Simulation summary

| compound | symmetry | functional | E_form [eV/atom] |
|---|---|---|---|
| Nb2VRu3 | P4/mmm | DFT (r2SCAN) | -0.26 |
| tetragonal LaIrPF | P4/nmm, tetragonal | DFT (r2SCAN) | -2.29 |
| hexagonal ScTiAl6 | P-6m2, hexagonal | DFT (r2SCAN) | -0.38 |
| Ni3Cu | P63/mmc | DFT (r2SCAN) | 0.07 |
| tetragonal FeRh3Pt2 | P4/mmm, tetragonal | DFT (r2SCAN) | -0.08 |
| monoclinic TlAlV2O8 | C2/m, monoclinic | DFT (r2SCAN) | -2.33 |
| LaAg3 | Cmcm | DFT (r2SCAN) | -0.26 |
| monoclinic TlAuZrTe3 | P21/m, monoclinic | r2SCAN+rVV10 | -0.65 |
| hexagonal Rh5B4 | P63/mmc, hexagonal | DFT (r2SCAN) | -0.41 |
| rhombohedral RbPd2Se3 | R-3m, rhombohedral | r2SCAN+rVV10 | -0.69 |
| Ca3Mg4 | P63/m | DFT (r2SCAN) | -0.01 |
| tetragonal Mn2O2Se | I4/mmm, tetragonal | DFT (r2SCAN) | -1.54 |
| monoclinic CsRbAuSb | P21/m, monoclinic | r2SCAN+rVV10 | -0.60 |
| orthorhombic ScTaB4 | Immm, orthorhombic | DFT (r2SCAN) | -0.95 |
| K2CeAg2Se4 | C2/m | r2SCAN+rVV10 | -1.25 |
| monoclinic RbUBr4 | C2/c, monoclinic | r2SCAN+U | -1.84 |